Simulation summary

[AM05] PdNiGeSi (P21/m): density of states within about 0.2 eV of the Fermi level = 0.362 states/eV per atom